1. amorphous InGaZnO<sub>4</sub>, O atom (bonded to 2 In and 2 Zn; 3.88 Å from the defect) at an O vacancy holding two H (charge +2; as one H on metal and a hydroxyl; the missing O was bonded to 1 Ga and 3 Zn; nearest metals Zn at 1.8 Å, Zn at 1.9 Å, Zn at 2.7 Å, Ga at 3.1 Å and In at 3.4 Å): r²SCAN (remark: such values missed their lab check; a learned potential made the glass) C_Q (e²qQ/h) of ¹⁷O -1.70 MHz, η<sub>Q</sub> 0.81